Computed values

Ti3Zn in Pm-3m by r2SCAN meta-GGA -> 3d orbital population per Ti atom (occupied states) 3.1, normalized first moment of the occupied Ti 3d projected density of states about EF -1.12 eV, 3d orbital population per Zn atom (occupied states) 9.9, normalized first moment of the occupied Zn 3d projected density of states about EF -6.94 eV
CsCoRuCl6 in C2 by r2SCAN+U+rVV10 -> theoretical bandgap 0.64 eV
K3SbBr6 in P21/c by r2SCAN+rVV10 -> valence-band separation Ev1 − Ev2 0.00 eV
Sr4BiPt4O11 in P-1 by r2SCAN shifted to the HSE06 gap -> theoretical E_onset − Eg 0.06 eV, direct absorption onset at α = 10 μm⁻¹ 1.49 eV, linear absorption coefficient (direct transitions, 589 nm) 5.0 per μm, ideal PCE at 0.5 μm absorber thickness (direct transitions only) 24.5 %
C12H14ClN5O2S in P-1 by r2SCAN+rVV10 -> heat of formation -0.12 eV/atom
AgAuBr2 in C2/m by r2SCAN+rVV10 -> 4d orbital population per Ag atom (occupied states) 9.9, band center ε_4d − E_VBM of occupied Ag states -2.93 eV, 5d orbital population per Au atom (occupied states) 9.6, band center ε_5d − E_VBM of occupied Au states -3.21 eV, 4p orbital population per Br atom (occupied states) 5.4, band center ε_4p − E_VBM of occupied Br states -2.71 eV
double perovskite Ca2CrTaO6 by r2SCAN+U -> average atomic basin volume of calcium from Bader analysis 11.3 Å³, average atomic basin volume of chromium from Bader analysis 7.6 Å³, average atomic basin volume of tantalum from Bader analysis 8.8 Å³, average atomic basin volume of oxygen from Bader analysis 12.6 Å³
RbYVCl6 in P-31c by r2SCAN+U+rVV10 -> 4p orbital population per Rb atom (occupied states) 6.0, band center ε_4p − E_VBM of occupied Rb states -10.43 eV, 4d orbital population per Y atom (occupied states) 1.6, 3d orbital population per V atom (occupied states) 3.6, band center ε_3d − E_VBM of occupied V states -0.82 eV, 3p orbital population per Cl atom (occupied states) 5.5
KAlSb4 in Pnma by r2SCAN+rVV10 -> theoretical bandgap 0.50 eV
Mn2InO5 in Cmcm by r2SCAN+U -> bulk elastic modulus 152 GPa
SrCuHg2F8 in P-1 by r2SCAN meta-GGA -> conduction-band density-of-states effective mass 0.42 m0, CB effective density of states at 300 K 6.9e+18 cm⁻³, energy separation to the next conduction band of the same spin 0.46 eV, E_CBM(opposite spin) − E_CBM 0.12 eV, hole eff. mass 18 m0, m*_DOS,h 11 m0
MgPt4CuGa2 in R-3m by r2SCAN meta-GGA -> electric field gradient Vzz at Mg 0.07 ×10²¹ V/m², Mg-site field-gradient asymmetry parameter 0.00, Mg quadrupolar coupling magnitude 0.336 MHz, max. NQR freq. (Mg) 0.101 MHz, electric field gradient Vzz at Cu -0.23 ×10²¹ V/m², Cu-site field-gradient asymmetry parameter 0.00
C5H9Br4FeN2 in P21 by r2SCAN+rVV10 -> conduction-band density-of-states effective mass 16 m0, CB effective density of states at 300 K 1.6e+21 cm⁻³, energy separation to the next conduction band of the same spin 0.00 eV, hole eff. mass 5.4 m0, m*_DOS,h 8.4 m0, effective DOS Nv (T = 300 K) 6.1e+20 cm⁻³
Tl2Sn2Si2O7 in P-3m1 by r2SCAN meta-GGA -> Si–O nearest-neighbor distance 1.63 Å, Sn–O nearest-neighbor distance 2.08 Å, Tl–O nearest-neighbor distance 2.99 Å
Sn3IrS8 in C2/m by r2SCAN+rVV10 -> ε2^inter(0.5 eV) 12, ε2^inter(0.75 eV) 5.1, ε2^inter(1 eV) 3.1, ε2^inter(1.25 eV) 2.4, ε2^inter(1.5 eV) 1.6, ε2^inter(2 eV) 0.70
Rb3K5Br8 in R-3m by r2SCAN+rVV10 -> 4p orbital population per Rb atom (occupied states) 6.0, band center ε_4p − E_VBM of occupied Rb states -8.68 eV, 3p orbital population per K atom (occupied states) 6.0, band center ε_3p − E_VBM of occupied K states -11.45 eV, 4p orbital population per Br atom (occupied states) 5.8, band center ε_4p − E_VBM of occupied Br states -0.46 eV
Y8NiSe4S3 in R-3m by r2SCAN meta-GGA -> ε2^inter(3 eV) 4.3, ε2^inter(5 eV) 6.9
Pd4Al3Ge in R3 by r2SCAN meta-GGA -> elastic constant C11 251 GPa, elastic constant C12 109 GPa, elastic constant C13 117 GPa, elastic constant C33 264 GPa, elastic constant C44 69.7 GPa, elastic constant C14 7.4 GPa
In6SbO12 in R-3 by r2SCAN meta-GGA -> bulk elastic modulus 172 GPa
La3PdSn3Ge2 in P-62m by r2SCAN meta-GGA -> total DOS at the Fermi energy calculated with SOC 0.48 per eV per atom
C16H16N2O5Zn in P-1 by r2SCAN+rVV10 shifted to the HSE06 gap -> long-wavelength refractive index 1.69, ion-clamped dielectric constant 2.87, n(589 nm) 1.73, Δn(λ → ∞) 0.125, optical anisotropy Δn (589 nm) 0.134, Abbe's number 31
RhZn2In in I-4m2 by r2SCAN meta-GGA -> electric field gradient Vzz at Rh -2.68 ×10²¹ V/m², Rh-site field-gradient asymmetry parameter 0.00, electric field gradient Vzz at In -6.42 ×10²¹ V/m², In-site field-gradient asymmetry parameter 0.00, In quadrupolar coupling magnitude 120 MHz, max. NQR freq. (In) 20.0 MHz
Nb4Mo2Ge3C3 in C2/c by r2SCAN meta-GGA -> heat of formation -0.43 eV/atom
Cr2Pd3Pt3 in Pmmm by r2SCAN + spin-orbit coupling -> Cr orbital moment for magnetization along the c axis 0.040 μB, local orbital moment on Cr for spin quantisation along the a axis 0.054 μB
MgRh2Bi in I4/mmm by r2SCAN meta-GGA -> resistivity–mean free path product along the worst axis 39.3 ×10⁻¹⁶ Ω m²
Mn(BH4)2 in I41/acd by r2SCAN shifted to the HSE06 gap -> direct absorption onset at α = 1 μm⁻¹ 5.48 eV, theoretical E_onset − Eg 0.18 eV, direct absorption onset at α = 10 μm⁻¹ 5.69 eV, linear absorption coefficient (direct transitions, 589 nm) 0.00 per μm, ideal PCE at 0.5 μm absorber thickness (direct transitions only) 0.0 %
TlBr3 in C2/m by r2SCAN+rVV10 -> mh* (10° from c*) 1.4 m0, mh at 10° to [100] 3.4 m0, mh* (∥ b) 3.7 m0
Ag5Mg3F12 in P-62m by r2SCAN meta-GGA -> mean net atomic charge of Ag from Bader analysis 0.89 e, mean net atomic charge of Mg from Bader analysis 1.79 e, mean net atomic charge of F from Bader analysis -0.82 e
NiAl2Cl8 in C2/c by r2SCAN+U+rVV10 -> elastic constant C44 8.2 GPa, elastic constant C55 14.2 GPa, elastic constant C66 7.7 GPa, elastic constant C15 -9.3 GPa, elastic constant C25 -0.5 GPa, elastic constant C35 -7.3 GPa
BaCaCdAs2 in Cmc21 by r2SCAN+rVV10 -> bulk elastic modulus 47 GPa
In12Sn3Bi in P4/mmm, Sn-119 Mossbauer data by r2SCAN meta-GGA -> site-averaged isomer shift δIS (CaSnO3 or SnO2 reference) 2.78 mm/s
Sr3Mg7Zn2 in R-3m by r2SCAN meta-GGA -> average volume per atom 27.6 Å³/atom